Mo(C6H6)2 adsorbed on a full inhibitor layer of (dimethylamino)trimethylsilane (bound by SiMe3(NMe2) → SiC5H14N* + ½ H2; 2.0 per nm²), less one molecule per cell, on clean Mo(110) (1.54 nm² supercell) was studied in transition-state theory on r²SCAN+rVV10 (remark: not checked against measurements; a structure isn't fully relaxed; with estimated vibrations), where its k$_{B}$ T² d ln k$_{des}$/dT for molecular desorption at 250 °C equals 3.29 eV, its log10 of the pre-exponential for desorption of the adsorbed molecule without reaction, in s⁻¹, at 250 °C equals 17.8, its log10 of the rate coefficient for molecular desorption in s⁻¹ at 150 °C equals -21.5, its log10 of the rate coefficient for molecular desorption in s⁻¹ at 250 °C equals -14.0 and its log10 of the rate coefficient for molecular desorption in s⁻¹ at 350 °C equals -8.9.
Within PBEsol, W$_{80}$C$_{20}$ (amorphous) (from a melt-quench simulation) (remark: a learned potential made the glass) is found to have a typical C–C NN distance of 3.06 Å, a typical distance from C to its nearest W neighbor of 2.07 Å and a typical W–W NN distance of 2.63 Å.
An interstitial Ti atom in β-silicon nitride (P6$_{3}$/m, #176) (charge 0, spin 1, about Ci symmetry, nucleus: Si with 4 N at 1.72 to 1.76 Å, 2.8 Å from the atom with the most spin, mean of 2 alike) was studied in r²SCAN on HSE06 geometries (remark: this charge is never the stable one; the isotropic part lacks core polarization), where its isotropic ²⁹Si hyperfine parameter A$_{iso}$ equals 3.10 MHz and its ²⁹Si dipolar hyperfine coupling T (A∥ = a$_{iso}$ + 2T) equals -1.27 MHz.
Within ωB97X-D3(BJ), gaseous SiMe2(SiMe3) (name: dimethyl(trimethylsilyl)silicon) is found to have a Si–C interatomic distance (central atom to ligand) of 1.886 Å, a Si–Si interatomic distance of 2.325 Å, a C-Si-C angle (at the central atom) of 109 degrees and a C-Si-Si angle (at the central atom) of 112 degrees.
Within HSE06 on r²SCAN geometries, a Ga atom (bonded to 4 O; 3.65 Å from the defect) at interstitial H (charge -1; as H on metal; nearest metals In at 1.8 Å, Ga at 2.7 Å, Zn at 2.8 Å, Ga at 3.1 Å and In at 3.3 Å) in low-density a-InGaZnO$_{4}$ (ρ = 4.75 g/cm³) (remark: such values missed their lab check; a learned potential made the glass; usually not the lowest form at this charge) is found to have a ⁷¹Ga quadrupole coupling constant (C_Q) of 25.8 MHz.
an N DB with two Si back bonds near the Si$_{3}$N$_{4}$/GaN interfaces on the polar faces (2.7 Å into the amorphous Si3N4 from interface 1, the Ga face, (0001), of GaN against Si3N4, total charge 0, reaction: N-H + H′2 → N-H′ + HH′) was studied in r²SCAN (remark: one path at one site in one model; the bonds that change differ from those named; more than one step, with one saddle converged; not checked against measurements), where its E$_{a}$,fwd equals 0.21 eV and its reverse barrier equals 1.29 eV.
the elementary step CHCHCHCHC* + * → CCHCHCHC* + H* on Ru(0001) was studied in harmonic transition-state theory on r²SCAN+rVV10//rev-vdW-DF2 (remark: the same calculation in rev-vdW-DF2 missed its lab check on barriers), where its log₁₀ of the forward rate constant k$_{f}$ (s⁻¹) at 200 °C equals 12.4, its log₁₀ of the forward rate constant k$_{f}$ (s⁻¹) at 300 °C equals 12.5, its log₁₀ of the forward rate constant k$_{f}$ (s⁻¹) at 400 °C equals 12.7 and its common logarithm of the rate constant of the back reaction in s⁻¹ per site, at 300 °C and unit coverages equals 7.9.
Within HSE06-D3(BJ)//r²SCAN+rVV10, the reaction ZrBr* + F* + HBr(g) → ZrBr2* + HF(g) at a top Zr atom (originally bonded to 6 F) on β-ZrF4(100) (1.54 nm² cell) (remark: not checked against measurements; a state may be metastable) is found to have a reaction energy of the ligand's uptake of 0.23 eV.
single zinc adatom on a suspended pristine graphene membrane was studied in rev-vdW-DF2 on r²SCAN+rVV10 geometries (remark: the same calculation in r2SCAN+rVV10 missed its lab check), where its binding strength at the deepest site, measured from the isolated atom (positive if bound) equals 0.13 eV and its ΔE$_{TS}$ for atom permeation, referenced to the gas-phase atom equals 10.23 eV.
perovskite SrTiO3 ((001) film at +3% biaxial strain, space group Ima2, pseudocubic axes a ≤ b) was studied in PBEsol (remark: not checked against measurements), where its a-axis lattice constant equals 4.010 Å, its unit-cell edge length b equals 4.010 Å, its unit-cell edge length c equals 3.805 Å, its volume per f.u. equals 61.18 Å³ and its average cation–anion–cation bond angle between linked octahedra equals 166.4 deg.
the reaction 3 AlH3(N(CH3)3)(g) + 1/2 [Cu(Me-amd)]2(g) → CuAl2(s) + AlH2(Me-amd)(g) + 3 N(CH3)3(g) + 7/2 H2(g) (Me-amd: N,N'-dimethylacetamidinate) was studied in rev-vdW-DF2 (remark: this method missed its lab check, putting depositions too far uphill), where its ΔE$_{el}$ for the reaction equals -1.57 eV, its ΔG$_{rxn}$ (200 °C, each gas at 1 bar) equals -4.25 eV, its ΔG$_{rxn}$ (300 °C, each gas at 1 bar) equals -4.77 eV and its ΔG$_{rxn}$ (400 °C, each gas at 1 bar) equals -5.29 eV.
Within HSE06-D3(BJ)//r²SCAN+rVV10, the reaction Ga(hfac)* + 2 F* → Ga vacancy + GaF2(hfac)(g) at a top Ga atom (originally bonded to 5 F) on amorphous GaF3 (1.39 nm² cell) (remark: not checked against measurements; one site of one small amorphous model) is found to have an E$_{des}$(etch product) of 2.61 eV.
the gas-phase dissociative electron attachment e⁻ + SiH2(OMe)2 → SiH2(OMe)⁻ + OCH3 was studied in ωB97M-V//ωB97X-D3(BJ) (remark: not checked against measurements), where its thermodynamic energy threshold E$_{thr}$ at 0 K equals 3.64 eV.
The reaction O-H* + Si3H8 → O-SiH(SiH3)2* + H2 on amorphous SiO2 with 4.1 OH per nm² (1.45 nm² cell, gas at 10 Pa) was studied in transition-state theory on optB88-vdW//r²SCAN+rVV10 (remark: not checked against measurements; one patch of a glass that a learned potential made; the slab has a lower form), where its log10 of the desorption rate constant of the gaseous product in s⁻¹ at 250 °C equals 12.3.
O_i near the a-HfO$_{2}$/a-In$_{3}$GaZn$_{2}$O$_{8}$ interface (5.8 Å into the amorphous In3GaZn2O8 from interface 2, bonded to 1 O at charge +2, bonded to 1 Ga + 2 In + 1 Zn at charge -2) was studied in HSE06 (remark: one site in one model; a metastable level; the glass itself may hold the carrier; the defect moves or rebonds away from this site; not converged with the cell's size; this method missed its lab check; includes rebonding), where its vertical transition level relative to the a-In$_{3}$GaZn$_{2}$O$_{8}$ valence band maximum, q = +1 → 0 equals 2.78 eV, its E$_{relax}$ after vertical transition (+1 → 0) equals 2.09 eV and its offset ΔQ of the potential energy minima in the configuration coordinate diagram, +1/0 equals 23.5 amu^½ Å.
Within rev-vdW-DF2, CH$_{3}$CHCH$_{2}$ on Ir(211) is found to have a d(C_ads–Ir_surf), shortest of 2.12 Å, a maximum C-H bond length within the adsorbate of 1.11 Å and a r$_{max}$(C–C), adsorbate-internal bonds of 1.52 Å.
Ga(PH$_{3}$)⁺ formation from gaseous GaCl(PH$_{3}$)⁺ by neutral loss of Cl was studied in ωB97M-V//ωB97X-D3(BJ) (remark: not checked against measurements), where its dissociation energy (T = 0 K) equals 1.66 eV.
the gas-phase dissociative ionization e⁻ + SnO → Sn + O⁺ + 2 e⁻ was studied in r²SCAN-D4//ωB97X-D3(BJ) (remark: not checked against measurements; an atom's spin-orbit lowering may be too small), where its thermodynamic energy threshold E$_{thr}$ at 0 K equals 19.13 eV.
An O atom (bonded to 3 In and 1 Ga; 3.48 Å from the defect) at an O vacancy holding one H (charge +1; as H on metal; the missing O was bonded to 4 In; nearest metals In at 2.2 Å, In at 2.2 Å, In at 2.5 Å, In at 3.1 Å and Zn at 3.4 Å) in amorphous In-Ga-Zn oxide (In:Ga:Zn = 10:1:1) was studied in r²SCAN (remark: such values missed their lab check; a learned potential made the glass; the sign means little, as η is near 1), where its ¹⁷O NMR quadrupolar coupling parameter C_Q equals 2.22 MHz and its EFG asymmetry parameter η equals 0.91.
Within transition-state theory on rev-vdW-DF2//r²SCAN+rVV10, the reaction MoO2Cl2 → MoO2Cl* + Cl* at a full inhibitor layer of ethanol (bound by EtOH → C2H5O* + ½ H2; 4.2 per nm²) on clean Pt(111) (at a gas pressure of 10 Pa, in a 1.67 nm² simulation cell) (remark: not checked against measurements; from a constrained structure, not a true saddle; the inhibitors move aside, over an unknown barrier; the reference layer relaxed to a lower form; the top may be a constrained point on the way into the layer; with estimated vibrations) is found to have a log10 k$_{fwd}$ (k$_{fwd}$ in s⁻¹, adsorbed reactant) at 400 °C of 8.0.
Within r²SCAN ΔSCF, an In atom (with a share of the trapped electrons; neighbours O at 2.15, 2.22, 2.23 and 2.36 Å; nearest metal Zn at 2.52 Å; 2.73 Å from the defect) at an O vacancy holding one H (charge -1; as H on metal; the missing O was bonded to 1 In, 1 Ga and 2 Zn; nearest metals Ga at 1.5 Å, Zn at 1.9 Å, Zn at 2.6 Å, In at 2.7 Å and Ga at 3.6 Å) in amorphous In-Ga-Zn oxide (In:Ga:Zn = 1:3:2) (remark: not checked against measurements; a learned potential made the glass; it may ionize in a larger cell; metals trap two of the electrons, and in HSE06 such forms are almost never as stable as charge +1; without the cell's charged background, about 0.2 eV higher per unit of positive charge) is found to have an In 3d core-level binding energy shift relative to the In average in the defect-free film of -0.79 eV.
Within r²SCAN+rVV10, NiCp2 adsorbed on bare W(110) (adsorbed without dissociation, 0.88/nm²) (remark: partly dissociated, with a bond stretched by over 18%) is found to have a substrate deformation energy E$_{def}$,sub of 0.59 eV, an E$_{def}$(adsorbate) of 6.57 eV, an interaction energy between the distorted adsorbate and distorted surface of -12.43 eV and a nonlocal correlation contribution to the adsorption energy (dispersion) of -1.21 eV.
substitutional C at the Al site 2.1 Å below the Al/Ru-terminated RuAl(110) surface (relaxed C position: off-site) was studied in RPBE on rescaled rev-vdW-DF2 geometries (remark: the same calculation in rev-vdW-DF2 missed its lab check on pure metals; metastable, as a structure with a displaced host atom lies lower), where its E$_{sub}$ (C from CH$_{4}$(g) − 2 H$_{2}$(g), Al to Al(s)) equals 4.85 eV and its solute segregation energy (zero at the corresponding site 4.2 Å deep, negative where this site is more stable) equals -0.20 eV.
Within r²SCAN, an extra gallium atom in H-free silicon oxycarbide glass containing 9% C (total charge +1, sample mean over the set of cells) (remark: not checked against measurements; the glass is a bond-switching model) is found to have a migration energy barrier to a distance of 10 Å, referenced to the lowest site of 0.48 eV.